Relaxed structures from a DFT study of interstitial Cl at the 90° Shockley partial in Si (Fd-3m)

They can include metastable forms and reference structures, such as a clean host or a free molecule. Learned potentials proposed many of the starting structures, and made any amorphous part.

The defect in the dipole's cell (ClSi576, net moment 1 μB), relaxed in r2SCAN:
577
Lattice="18.8433 -18.9121 -0.0004 21.0148 18.9121 -0.0003 0 0 15.3992" pbc="T T T"
Si 16.455 -12.987 0.044
Si 23.082 -12.985 0.045
Si 18.67 -12.199 0.039
Si 25.254 -12.15 0.039
Si 11.929 -9.852 0.034
Si 18.641 -9.839 0
Si 14.168 -9.05 0.002
Si 31.889 -3.017 0.029
Si 30.717 5.787 0.045
Si 26.233 6.655 0.001
Si 32.946 6.66 0.048
Si 26.259 9.045 0.022
Si 21.785 9.857 0.006
Si 28.495 9.854 0.041
Si 21.758 12.216 0.034
Si 17.358 12.988 0.017
Si 23.97 13.011 0.049
Si 17.276 15.34 0.05
Si 21.004 -16.146 0.095
Si 16.551 -15.347 0.08
Si 7.476 -6.657 0.055
Si 9.705 -5.79 0.051
Si 9.694 -3.373 0.071
Si 5.072 -2.742 0.105
Si 37.972 -0.391 0.143
Si 35.353 2.756 0.088
Si 8.64 2.901 0.13
Si 30.725 3.368 0.054
Si 4.337 3.574 0.099
Si 23.876 15.368 0.084
Si 19.443 16.162 0.071
Si 2.482 0.41 0.176
Si 35.724 0.4 0.169
Si 31.583 -0.728 0.251
Si 4.738 -0.387 0.253
Si 9.083 0.623 0.534
Si 29.332 -0.803 0.861
Si 11.349 0.629 1.429
Si 15.732 -0.4 1.697
Si 30.751 -6.796 1.832
Si 13.147 -3.476 1.828
Si 19.919 -3.537 1.845
Si 26.476 -3.524 1.821
Si 28.719 -2.883 1.757
Si 15.447 -2.745 1.827
Si 22.164 -2.73 1.845
Si 22.492 -0.386 1.821
Si 17.991 0.392 1.766
Si 24.801 0.409 1.818
Si 18.278 2.74 1.828
Si 11.768 2.911 1.787
Si 13.982 3.594 1.807
Si 20.513 3.551 1.849
Si 14.049 5.932 1.841
Si 15.295 -9.838 1.931
Si 21.955 -9.832 1.922
Si 28.519 -9.791 1.866
Si 17.528 -9.053 1.92
Si 24.152 -9.017 1.913
Si 17.566 -6.69 1.882
Si 24.183 -6.668 1.878
Si 32.953 -6.053 1.927
Si 13.084 -5.857 1.883
Si 19.802 -5.897 1.878
Si 26.391 -5.878 1.855
Si 24.98 2.757 1.878
Si 27.283 3.427 1.929
Si 27.345 5.828 1.93
Si 20.627 5.91 1.88
Si 16.257 6.693 1.868
Si 22.859 6.705 1.896
Si 9.682 6.804 1.862
Si 16.287 9.034 1.898
Si 22.898 9.069 1.925
Si 11.907 9.802 1.852
Si 18.48 9.849 1.914
Si 25.127 9.861 1.935
Si 18.451 12.202 1.944
Si 17.693 -16.139 2.011
Si 19.89 -15.343 2.012
Si 13.087 -13.019 1.979
Si 19.788 -12.987 1.969
Si 15.315 -12.21 1.965
Si 21.986 -12.188 1.964
Si 10.813 -9.029 1.961
Si 10.827 -6.623 1.963
Si 6.32 -5.882 1.983
Si 32.945 -3.742 1.964
Si 6.248 -3.51 2.018
Si 35.038 -2.78 1.983
Si 8.467 -2.646 2.03
Si 31.938 2.647 2.018
Si 5.434 2.773 2.035
Si 34.164 3.519 2.006
Si 7.562 3.666 2.042
Si 7.504 5.998 1.97
Si 29.596 6.618 1.967
Si 29.609 9.027 1.965
Si 25.107 12.23 1.965
Si 20.645 13.006 1.961
Si 20.546 15.361 1.997
Si 22.739 16.159 2.015
Si 1.417 -0.393 2.094
Si 34.68 -0.428 2.105
Si 39.026 0.414 2.075
Si 32.419 0.294 2.176
Si 5.803 0.426 2.204
Cl 29.268 0.741 2.265
Si 8.081 -0.309 2.391
Si 12.367 -0.305 3.422
Si 14.659 0.403 3.597
Si 29.662 -6.053 3.746
Si 29.72 -3.744 3.709
Si 12.024 -2.647 3.744
Si 19.065 -0.402 3.691
Si 21.315 0.412 3.702
Si 14.99 2.746 3.724
Si 10.767 3.759 3.737
Si 25.23 -9.813 3.841
Si 20.855 -9.045 3.842
Si 27.425 -9.032 3.794
Si 14.198 -6.668 3.812
Si 20.891 -6.687 3.808
Si 27.435 -6.707 3.78
Si 16.452 -5.903 3.8
Si 23.108 -5.879 3.803
Si 16.551 -3.541 3.757
Si 23.221 -3.524 3.778
Si 18.812 -2.753 3.758
Si 25.45 -2.727 3.773
Si 21.595 2.762 3.773
Si 17.212 3.533 3.754
Si 23.853 3.559 3.793
Si 17.323 5.888 3.789
Si 23.962 5.923 3.82
Si 10.776 6.064 3.773
Si 12.997 6.734 3.77
Si 19.535 6.698 3.806
Si 26.211 6.706 3.827
Si 13.006 9.052 3.78
Si 19.574 9.056 3.836
Si 15.209 9.811 3.83
Si 21.006 -16.146 3.945
Si 16.549 -15.35 3.929
Si 16.453 -12.99 3.894
Si 23.083 -12.984 3.895
Si 18.669 -12.2 3.888
Si 25.255 -12.149 3.888
Si 11.929 -9.847 3.886
Si 18.639 -9.84 3.85
Si 14.168 -9.048 3.851
Si 7.477 -6.651 3.902
Si 9.707 -5.785 3.899
Si 9.697 -3.37 3.918
Si 31.893 -2.991 3.895
Si 25.711 -0.382 3.859
Si 35.351 2.753 3.936
Si 4.338 3.574 3.949
Si 30.716 5.803 3.908
Si 32.947 6.666 3.903
Si 26.248 9.08 3.854
Si 21.786 9.855 3.851
Si 28.494 9.862 3.886
Si 15.189 12.138 3.867
Si 21.759 12.215 3.882
Si 17.355 12.991 3.874
Si 23.972 13.007 3.896
Si 17.267 15.343 3.918
Si 23.877 15.365 3.933
Si 19.436 16.162 3.929
Si 5.072 -2.743 3.954
Si 37.957 -0.392 4.002
Si 2.483 0.409 4.029
Si 35.701 0.396 4.036
Si 28.322 2.778 4.014
Si 8.642 2.9 3.979
Si 30.708 3.389 3.95
Si 31.55 -0.705 4.133
Si 4.739 -0.388 4.105
Si 9.087 0.622 4.381
Si 27.72 0.579 4.781
Si 29.46 -0.792 5.188
Si 11.354 0.628 5.276
Si 15.733 -0.398 5.547
Si 28.72 -2.944 5.646
Si 17.992 0.391 5.615
Si 11.77 2.91 5.636
Si 28.522 -9.794 5.713
Si 30.75 -6.798 5.687
Si 17.555 -6.695 5.731
Si 24.179 -6.679 5.73
Si 13.086 -5.852 5.732
Si 19.787 -5.904 5.725
Si 26.389 -5.899 5.712
Si 26.47 -3.552 5.694
Si 13.149 -3.473 5.678
Si 19.889 -3.547 5.691
Si 15.448 -2.743 5.675
Si 22.118 -2.734 5.689
Si 22.282 -0.377 5.669
Si 24.486 0.437 5.673
Si 18.274 2.739 5.677
Si 24.92 2.789 5.741
Si 13.985 3.591 5.657
Si 20.506 3.552 5.699
Si 14.052 5.928 5.691
Si 20.625 5.91 5.729
Si 16.26 6.689 5.719
Si 22.855 6.712 5.747
Si 9.684 6.801 5.71
Si 11.909 9.8 5.702
Si 13.086 -13.024 5.829
Si 19.786 -12.989 5.819
Si 15.313 -12.213 5.815
Si 21.984 -12.192 5.813
Si 15.291 -9.842 5.78
Si 21.951 -9.837 5.772
Si 17.523 -9.058 5.77
Si 10.816 -9.016 5.812
Si 24.149 -9.026 5.763
Si 10.829 -6.614 5.813
Si 32.937 -6.016 5.797
Si 6.322 -5.881 5.833
Si 35.013 -2.768 5.849
Si 27.177 3.688 5.825
Si 7.506 5.996 5.819
Si 27.293 6.013 5.8
Si 29.589 6.654 5.821
Si 16.29 9.03 5.751
Si 22.897 9.073 5.775
Si 29.611 9.052 5.817
Si 18.482 9.848 5.764
Si 25.126 9.864 5.79
Si 18.452 12.201 5.796
Si 25.108 12.231 5.817
Si 20.647 13.004 5.811
Si 20.548 15.36 5.849
Si 17.692 -16.141 5.861
Si 19.889 -15.345 5.861
Si 32.899 -3.693 5.857
Si 6.25 -3.509 5.867
Si 8.47 -2.645 5.879
Si 1.412 -0.395 5.945
Si 39.018 0.411 5.929
Si 31.945 2.648 5.868
Si 5.436 2.773 5.884
Si 34.171 3.512 5.857
Si 7.564 3.665 5.891
Si 22.741 16.158 5.864
Si 34.65 -0.418 5.987
Si 32.36 0.294 6.08
Si 5.808 0.426 6.053
Si 8.086 -0.308 6.24
Si 27.662 0.515 7.207
Si 12.368 -0.304 7.273
Si 14.659 0.402 7.449
Si 27.421 -9.055 7.643
Si 27.429 -6.738 7.63
Si 29.658 -6.105 7.617
Si 23.091 -5.887 7.646
Si 29.685 -3.814 7.582
Si 16.544 -3.544 7.61
Si 23.184 -3.532 7.615
Si 18.802 -2.756 7.615
Si 25.394 -2.723 7.6
Si 12.025 -2.646 7.595
Si 19.024 -0.401 7.571
Si 25.511 -0.363 7.595
Si 21.251 0.422 7.602
Si 14.989 2.744 7.575
Si 21.568 2.769 7.636
Si 17.212 3.529 7.605
Si 10.77 3.759 7.587
Si 17.324 5.882 7.639
Si 10.778 6.064 7.623
Si 12.999 6.733 7.62
Si 13.007 9.051 7.632
Si 16.453 -12.991 7.744
Si 23.081 -12.989 7.744
Si 18.668 -12.202 7.738
Si 25.253 -12.157 7.738
Si 11.925 -9.851 7.734
Si 18.635 -9.843 7.699
Si 25.225 -9.825 7.691
Si 14.164 -9.052 7.701
Si 20.85 -9.049 7.691
Si 14.194 -6.67 7.662
Si 20.878 -6.693 7.655
Si 16.448 -5.906 7.652
Si 28.307 2.764 7.675
Si 23.82 3.578 7.658
Si 30.703 5.794 7.748
Si 23.949 5.94 7.681
Si 19.535 6.697 7.657
Si 32.938 6.66 7.748
Si 26.187 6.759 7.727
Si 19.575 9.054 7.686
Si 26.237 9.117 7.736
Si 15.209 9.813 7.679
Si 21.787 9.856 7.703
Si 28.492 9.872 7.743
Si 15.188 12.143 7.715
Si 21.761 12.215 7.732
Si 17.355 12.993 7.724
Si 23.974 13.008 7.747
Si 21.006 -16.149 7.794
Si 16.552 -15.35 7.779
Si 7.477 -6.645 7.756
Si 9.708 -5.782 7.75
Si 9.698 -3.367 7.769
Si 31.786 -2.895 7.761
Si 5.076 -2.743 7.804
Si 35.357 2.752 7.788
Si 8.643 2.9 7.829
Si 30.692 3.372 7.762
Si 4.338 3.571 7.798
Si 17.264 15.346 7.765
Si 23.881 15.366 7.782
Si 19.436 16.161 7.78
Si 37.954 -0.394 7.859
Si 2.488 0.407 7.875
Si 35.695 0.396 7.9
Si 31.256 -0.609 8.01
Si 4.743 -0.388 7.951
Si 9.089 0.622 8.232
Si 28.955 -0.569 8.851
Si 11.357 0.628 9.129
Si 28.634 -2.86 9.405
Si 15.717 -0.399 9.41
Si 30.756 -6.816 9.548
Si 26.371 -5.918 9.545
Si 26.43 -3.578 9.508
Si 13.145 -3.475 9.53
Si 19.888 -3.547 9.545
Si 15.443 -2.746 9.53
Si 22.119 -2.736 9.542
Si 22.309 -0.38 9.526
Si 17.968 0.393 9.49
Si 24.525 0.44 9.528
Si 18.265 2.739 9.536
Si 11.77 2.91 9.488
Si 13.986 3.589 9.509
Si 14.053 5.926 9.543
Si 15.29 -9.842 9.63
Si 21.947 -9.841 9.621
Si 28.523 -9.8 9.565
Si 17.522 -9.058 9.62
Si 24.143 -9.033 9.61
Si 17.554 -6.696 9.582
Si 24.164 -6.689 9.572
Si 32.928 -5.992 9.629
Si 13.083 -5.856 9.584
Si 19.786 -5.904 9.577
Si 24.926 2.778 9.574
Si 27.222 3.549 9.606
Si 20.493 3.557 9.562
Si 20.619 5.915 9.587
Si 27.311 5.915 9.626
Si 16.262 6.683 9.568
Si 22.847 6.718 9.608
Si 9.684 6.797 9.561
Si 16.294 9.022 9.594
Si 22.893 9.079 9.632
Si 11.912 9.786 9.561
Si 18.484 9.845 9.614
Si 18.456 12.199 9.642
Si 17.696 -16.14 9.709
Si 19.892 -15.345 9.711
Si 13.083 -13.023 9.674
Si 19.786 -12.99 9.668
Si 15.311 -12.214 9.662
Si 21.983 -12.195 9.663
Si 10.812 -9.024 9.661
Si 10.826 -6.619 9.663
Si 6.322 -5.877 9.686
Si 32.877 -3.656 9.673
Si 6.252 -3.506 9.719
Si 35.005 -2.767 9.691
Si 8.471 -2.644 9.73
Si 31.939 2.647 9.7
Si 5.435 2.772 9.734
Si 34.167 3.515 9.696
Si 7.563 3.664 9.741
Si 7.505 5.995 9.669
Si 29.586 6.634 9.667
Si 29.607 9.039 9.665
Si 25.117 9.885 9.66
Si 25.104 12.245 9.679
Si 20.651 13.002 9.661
Si 20.554 15.357 9.695
Si 22.746 16.156 9.713
Si 1.425 -0.396 9.791
Si 34.594 -0.424 9.82
Si 39.037 0.414 9.769
Si 32.285 0.286 9.91
Si 5.807 0.426 9.902
Si 8.085 -0.308 10.09
Si 27.994 0.325 10.942
Si 12.365 -0.305 11.13
Si 25.719 -0.384 11.334
Si 14.656 0.401 11.313
Si 29.646 -6.039 11.434
Si 29.656 -3.727 11.361
Si 25.425 -2.732 11.431
Si 12.024 -2.648 11.448
Si 19.039 -0.402 11.425
Si 14.987 2.743 11.431
Si 10.767 3.758 11.438
Si 18.637 -9.841 11.549
Si 25.227 -9.819 11.539
Si 20.853 -9.047 11.541
Si 27.424 -9.045 11.49
Si 14.195 -6.671 11.513
Si 20.885 -6.689 11.504
Si 27.429 -6.724 11.47
Si 16.45 -5.906 11.503
Si 23.099 -5.884 11.494
Si 16.546 -3.544 11.463
Si 23.203 -3.528 11.462
Si 18.805 -2.755 11.469
Si 21.275 0.417 11.454
Si 28.375 2.648 11.458
Si 21.582 2.766 11.483
Si 17.209 3.529 11.465
Si 23.838 3.569 11.501
Si 17.323 5.883 11.493
Si 23.956 5.929 11.528
Si 10.776 6.063 11.476
Si 12.999 6.726 11.473
Si 19.533 6.697 11.515
Si 13.009 9.043 11.485
Si 19.574 9.054 11.539
Si 15.21 9.809 11.514
Si 15.192 12.137 11.535
Si 21.006 -16.147 11.644
Si 16.552 -15.348 11.625
Si 16.453 -12.988 11.591
Si 23.082 -12.987 11.594
Si 18.669 -12.201 11.587
Si 25.254 -12.153 11.587
Si 11.926 -9.853 11.584
Si 14.166 -9.052 11.551
Si 7.477 -6.651 11.606
Si 9.707 -5.786 11.601
Si 9.697 -3.37 11.621
Si 31.798 -2.908 11.609
Si 35.356 2.756 11.628
Si 30.716 3.369 11.6
Si 4.338 3.573 11.649
Si 30.711 5.79 11.596
Si 26.207 6.709 11.553
Si 32.943 6.659 11.596
Si 26.247 9.082 11.574
Si 21.786 9.856 11.56
Si 28.493 9.863 11.591
Si 21.761 12.215 11.586
Si 17.358 12.99 11.567
Si 23.972 13.011 11.608
Si 17.273 15.343 11.6
Si 23.88 15.368 11.637
Si 19.441 16.161 11.619
Si 5.075 -2.742 11.655
Si 37.961 -0.393 11.683
Si 2.49 0.409 11.725
Si 35.707 0.4 11.702
Si 8.64 2.9 11.68
Si 4.744 -0.387 11.804
Si 31.34 -0.623 11.924
Si 9.083 0.623 12.083
Si 29.051 -0.62 12.76
Si 11.347 0.628 12.98
Si 28.674 -2.89 13.28
Si 15.734 -0.4 13.266
Si 22.407 -0.382 13.342
Si 17.995 0.39 13.35
Si 24.669 0.415 13.303
Si 11.766 2.91 13.339
Si 28.519 -9.791 13.415
Si 30.745 -6.785 13.37
Si 17.562 -6.692 13.432
Si 24.171 -6.685 13.422
Si 13.084 -5.857 13.434
Si 19.795 -5.899 13.427
Si 26.378 -5.914 13.394
Si 26.455 -3.575 13.355
Si 13.147 -3.476 13.382
Si 19.905 -3.541 13.394
Si 15.448 -2.746 13.383
Si 22.142 -2.732 13.387
Si 18.276 2.738 13.388
Si 24.962 2.76 13.404
Si 20.51 3.549 13.414
Si 27.265 3.482 13.408
Si 13.981 3.589 13.361
Si 14.05 5.926 13.395
Si 20.627 5.908 13.439
Si 16.257 6.69 13.416
Si 9.683 6.804 13.411
Si 16.29 9.03 13.44
Si 11.905 9.809 13.397
Si 13.091 -13.017 13.525
Si 19.785 -12.989 13.518
Si 15.317 -12.209 13.513
Si 21.983 -12.193 13.513
Si 15.294 -9.838 13.48
Si 21.949 -9.839 13.47
Si 17.527 -9.054 13.47
Si 10.813 -9.028 13.511
Si 24.146 -9.03 13.46
Si 10.827 -6.622 13.513
Si 32.946 -6.037 13.46
Si 6.321 -5.883 13.536
Si 32.92 -3.72 13.482
Si 35.025 -2.776 13.526
Si 34.182 3.523 13.547
Si 27.332 5.865 13.452
Si 7.505 5.999 13.519
Si 29.592 6.625 13.513
Si 22.858 6.706 13.46
Si 29.608 9.031 13.514
Si 22.898 9.068 13.483
Si 18.481 9.848 13.463
Si 25.129 9.854 13.506
Si 18.454 12.201 13.49
Si 25.109 12.225 13.527
Si 20.647 13.006 13.51
Si 20.552 15.361 13.542
Si 17.691 -16.139 13.558
Si 19.889 -15.345 13.561
Si 6.249 -3.511 13.569
Si 8.468 -2.646 13.581
Si 1.416 -0.391 13.638
Si 34.687 -0.421 13.645
Si 39.024 0.414 13.611
Si 31.961 2.657 13.551
Si 5.435 2.774 13.585
Si 7.562 3.667 13.592
Si 22.743 16.163 13.563
Si 32.431 0.315 13.726
Si 5.806 0.427 13.755
Si 8.083 -0.309 13.942
Si 28.045 0.323 14.73
Si 12.359 -0.306 14.975
Si 29.703 -3.758 15.232
Si 25.782 -0.392 15.187
Si 14.649 0.401 15.154
Si 27.423 -9.037 15.345
Si 27.429 -6.713 15.327
Si 29.655 -6.062 15.29
Si 23.109 -5.878 15.346
Si 16.558 -3.541 15.312
Si 23.219 -3.522 15.313
Si 18.823 -2.753 15.318
Si 25.447 -2.73 15.279
Si 12.021 -2.649 15.296
Si 19.104 -0.404 15.272
Si 21.377 0.402 15.299
Si 28.39 2.636 15.32
Si 14.988 2.743 15.278
Si 21.612 2.756 15.331
Si 17.209 3.535 15.309
Si 23.874 3.542 15.346
Si 10.766 3.761 15.288
Si 17.321 5.89 15.34
Si 10.775 6.066 15.325
Si 12.994 6.738 15.319
Si 13.003 9.058 15.326
Si 25.228 -9.815 15.391
Si 20.857 -9.044 15.392
Si 14.2 -6.669 15.363
Si 20.893 -6.685 15.355
Si 16.456 -5.903 15.353
Si 23.973 5.906 15.376
Si 19.533 6.699 15.36
Si 19.573 9.057 15.387
Si 15.21 9.806 15.367
Si 15.195 12.131 15.391
